According to PBEsol on HSE06 geometries, the boron–boron complex (BAl–BAl) in wurtzite aluminium nitride (charge -1, spin 1/2, about C1 symmetry, nucleus: Al with 4 N at 1.88 to 2.01 Å, 3.18 Å from the atom with the most spin) (remark: this charge is never the stable one; the isotropic part lacks core polarization) has an isotropic ²⁷Al hyperfine coupling a of 93.9 MHz and an axial ²⁷Al hyperfine coupling b (A∥ = a + 2b) of 2.83 MHz.

At the PBEsol on HSE06 geometries level, the gallium–gallium complex (GaAl–GaAl) in α-aluminum(III) oxide (charge +1, spin 1/2, about C1 symmetry, nucleus: Al with 6 O at 1.85 to 1.97 Å, 3.31 Å from the atom with the most spin) (remark: the isotropic part lacks core polarization) shows an isotropic ²⁷Al hyperfine coupling a of -6.61 MHz and an axial ²⁷Al hyperfine coupling b (A∥ = a + 2b) of 0.60 MHz.